Computed values

anatase TiO₂ supercell of 12 formula units with 2 Ti replaced by Dy and 1 O vacancy, most favorable arrangement found, P1 symmetry, no external stress
functional: PBEsol
remark: not checked against measurements; the anatase cell is partly reconstructed
lowest zone-center optical phonon frequency of the 35-atom cell without LO-TO splitting: 76 cm⁻¹
highest Γ-point optical phonon frequency (35-atom cell, without LO-TO splitting): 872 cm⁻¹

α-quartz SiO2 [P3221], interstitial Cu, net spin 1 μB at charge 0 and 0 μB at charge -1, in a metastable form at charge -1
functional: r²SCAN
remark: one charge is never the lowest (negative U); such energies were too low in their lab check
vertical emission energy for radiative electron capture at charge state 0: 0.30 eV
vertical defect-to-conduction-band transition energy, initial charge -1: 3.13 eV
vertical emission energy for recombination of a valence band hole with the defect in charge state -1: 3.48 eV
vertical valence-band-to-defect transition energy, initial charge 0: 6.30 eV

amorphous HfO₂ on single-layer WS₂, O atom (bonded to 2 Hf at 1.94 to 1.99 Å with an angle of 110°; 0.0 Å from the defect's centre; 1.2 Å into the amorphous HfO2 from the interface) at an O dangling bond (backed by two Hf) (charge -1; 1.2 Å into the amorphous HfO2 from the interface) in a stack
functional: HSE06 ΔSCF on HSE06+D3(BJ) geometries
remark: atoms' shifts narrowly missed their lab check; one small model of the interface
O 1s CLS vs. mean BE inside defect-free a-HfO₂: -0.97 eV

reaction Ir(EtCp)(chd)(g) + 35/2 H2(g) → Ir(s) + 13 CH4(g), chd: 1,3-cyclohexadiene
functional: RPBE//rev-vdW-DF2
remark: this method missed its lab check, putting depositions too far uphill
electronic contribution to the reaction energy: -15.87 eV
free energy change of the reaction at 200 °C, 1 bar of each gas: -11.07 eV
free energy change of the reaction at 300 °C, 1 bar of each gas: -10.60 eV
free energy change of the reaction at 400 °C, 1 bar of each gas: -10.06 eV